First-principles data

We ran hybrid DFT (HSE06) on Lu3GeV8O24 in P1 and found that its formation energy is -2.68 eV/atom.